Calculated properties

Crystal	Symmetry	Case	Functional	Remark	Result
Si	Fd-3m	W on Si's site at the 30° Shockley partial, Burgers vector 1/6⟨112⟩, line along ⟨110⟩, glide plane (111), core structure: glide set, with its core atoms paired along the line, one defect per 15.4 Å of line	HSE06 on r2SCAN geometries	the same calculation in r2SCAN missed its lab check	defect–dislocation binding energy for q = 0, positive for attraction 0.51 eV; defect–dislocation binding energy for q = -1, positive for attraction 0.78 eV
SiC	P63mc	interstitial C at the C core of the Frank partial of vacancy type, 4H polytype, Burgers vector 1/4[0001], line along ⟨11-20⟩, fault plane (0001), lowest core structure found, one defect per 12.3 Å of line	HSE06 on r2SCAN geometries	the same calculation in r2SCAN missed its lab check in Si; the core shifts or is rebuilt, so it depends on the defects' spacing; may include the metastable core's own relaxation	dislocation binding energy for a Fermi level 0.74 eV above the valence band maximum, positive if attractive 4.66 eV; dislocation binding energy for a Fermi level 2.27 eV above the valence band maximum, positive if attractive 5.03 eV
GaAs	F-43m	interstitial F at the Ga core of the 30° Shockley partial, Burgers vector 1/6⟨112⟩, line along ⟨110⟩, glide plane (111), core structure: glide set, with its core atoms paired along the line, one defect per 16.0 Å of line	HSE06 on r2SCAN geometries	the same calculation in r2SCAN missed its lab check in Si; includes the potential of a charged line, which depends on the cell	dislocation binding energy for a Fermi level 0.42 eV above the valence band maximum, positive if attractive 2.27 eV; dislocation binding energy for a Fermi level 1.27 eV above the valence band maximum, positive if attractive 0.57 eV
InP	F-43m	S on P's site at the perfect screw dislocation, Burgers vector 1/2⟨110⟩, line along ⟨110⟩, core structure: glide set, reconstructed with a double period, one defect per 16.7 Å of line	r²SCAN	this method missed its lab check in Si; the core shifts or is rebuilt, so it depends on the defects' spacing	dislocation binding energy for a Fermi level 0.25 eV above the valence band maximum, positive if attractive 0.36 eV; dislocation binding energy for a Fermi level 0.93 eV above the valence band maximum, positive if attractive 0.59 eV